At the DFT-r2SCAN level, TiZnMgGeN4 [I-4] shows a bulk modulus of 167 GPa.